DFT results

compound; space group; system; theory; remark; highest zone-center phonon frequency [cm⁻¹]
ZnCrF6; R-3; +1.2% uniaxial strain along [0001]; DFT (r2SCAN); without LO-TO splitting; 642